InGaZnO₄ in the amorphous phase, O atom (bonded to 1 In, 1 Ga and 1 Zn at 1.81 to 2.10 Å), pristine, quenched model 5; r²SCAN with semicore states (remark: such values missed their lab check; a learned potential made the glass); ¹⁷O quadrupole coupling constant (C_Q): 5.81 MHz